Computed values

bare Mo(110) versus methylated amorphous SiO2 (a model of SiOCH), with 2.8 Si-CH3 and 1.4 OH per nm², initial uptake of bis(ethylcyclopentadienyl)ruthenium after the inhibitor 3-hexyne (100 Pa; a full layer wherever it stays), precursor pressure of 10 Pa; transition-state theory on r2SCAN+rVV10 (no better than guessing on published processes) (remark: this method missed its lab check on sticking probabilities; first steps on ideal surfaces, not a film's selectivity; one patch of a glass that a learned potential made; the limits are for a further step that takes 1 s or no time; the slab may have a lower form; this approach missed its lab check on selectivity; uptake on Mo(110) is rough; uptake on SiOCH may be too high); lower bound on log10 of the ratio of uptake rates, Mo(110) to SiOCH, at 150 °C 0.8; upper bound of log_10(r_Mo(110)/r_SiOCH), r = uptake rate, at 150 °C 4.7